Computed values

r2SCAN+rVV10 gives the band of the Ge-H stretch of GeH2 bonded to two Si (the higher in wavenumber of 2 such; one mode per cell) at the reacting site before the step Cl* + H* → HCl(g) (with one atom from each of two neighbouring top atoms that aren't dimerised (GeH-Cl and GeH-H); each site atom also has an outer H) on otherwise hydrogen-saturated 2×1 silicon (001) surface (A_cell = 2.4 nm²) a wave number (harmonic) of 2153 cm⁻¹, a Morse-corrected vibrational frequency of 2075 cm⁻¹ and a ν̃_harm with H replaced by ²H of 1533 cm⁻¹. DFT-PBEsol gives the band of the O-H stretch of OH bonded to Si (2 modes per cell) at the reacting site before the step O-H* + GaMe3 → O-GaMe2* + CH4 on α-cristobalite SiO2(101) with a single-silanol density of 4.9 nm⁻² (A_cell = 1.6 nm²) (remark: such values missed their lab check in r2SCAN+rVV10) an intensity-weighted mean harmonic frequency of 3588 cm⁻¹. rev-vdW-DF2 gives the band of the antisymmetric N-H stretch of weakly hydrogen-bonded NH2 bonded to Si (2 modes per cell) at the reacting site after the step N-H* + Hf(MeCp)2Me(OMe) → N-Hf(MeCp)2(OMe)* + CH4 on β-Si3N4(0001) with 6.0 NH2/nm² and 6.0 NH/nm² (A_cell = 1.5 nm²) (remark: such values missed their lab check in r2SCAN+rVV10; the product may have lower forms) an intensity-weighted mean harmonic frequency of 3486 cm⁻¹. PBEsol at r2SCAN's lattice predicts that the sulfur–hydrogen complex (S_{O}–H_{i}) in wurtzite zinc(II) oxide (charge +1, Cs symmetry, local vibrational mode: the 3rd highest of 4 found about its light atoms, a bend or wag of H across its bond to O) (remark: further local modes may be missing) has a wave number within the harmonic approximation of 749 cm⁻¹. r2SCAN+rVV10 predicts that the band of the bend of OH bonded to two Hf (mixed with the Hf-O stretch of OH bonded to two Hf; the 4th highest in wavenumber of 5 such; one mode per cell) at the reacting site after the step (O)2HfCl2* + H2O → (O)2HfCl(OH)* + HCl (earlier: HfCl4 binds at O-H and loses Cl as HCl, then the grafted group loses Cl as HCl to another O-H) on hydroxylated (-111) face of monoclinic-phase HfO2 with singly coordinated OH at 2.3 nm⁻² and bridging OH at 2.3 nm⁻² (A_cell = 1.3 nm²) (remark: such values missed their lab check in r2SCAN+rVV10; the product may have lower forms; less sure, as it couples to atoms that were held) has a wave number (harmonic) of 624 cm⁻¹. r2SCAN+rVV10 predicts that a gain peak (mostly the O-H stretch of weakly hydrogen-bonded OH bonded to two Al) in the infrared difference spectrum (after less before, reacting groups only, field normal to the surface, 20 cm-1 line width) of the step O-H* + HfCl4 → O-HfCl3* + HCl on hydroxylated α-Al2O3(0001), with 15.3 bridging OH per nm² (1.4 nm² cell) (remark: such values missed their lab check in r2SCAN+rVV10; the product may have lower forms) has a wave number (harmonic) of 3734 cm⁻¹. PBEsol at r2SCAN's lattice gives the hydrogen–nitrogen complex (H_{i}–N_{i}) in 4H-silicon carbide (4H polytype, charge 0, Cs symmetry, local vibrational mode: the highest of 8, mainly a stretch of C-H) a wave number within the harmonic approximation of 2812 cm⁻¹.